{"compound": "LaHgAl3", "space_group": "I4mm", "method": "DFT (PBE)", "remark": "without LO-TO splitting", "highest-frequency Γ mode without LO–TO splitting [cm^-1]": 330}